DFT results

We ran DFT-LDA on neutral interstitial oxygen in rutile-type iridium oxide (O-rich limit, 24-atom supercell) (remark: doubtful: it includes the strain energy of another functional's geometry) and found that its energy of formation is 2.27 eV.
When a two-dimensional crystal of As₄P₃Br₃ is calculated with HSE (remark: doubtful), the ionization energy is 5.85 eV.
We ran GGA-PBEsol on the (100) surface of NbSiAs in P4/nmm (5.2 Å film) and found that its density of states N(E) averaged over approximately EF ± 0.2 eV is 0.821 states/eV per atom.
We ran PET-OMat-S (machine-learned potential) on Co substituting for Pt in MnPt2Ni9 in P2/m (1 in 4) and found that its energy of substitution is 0.36 eV.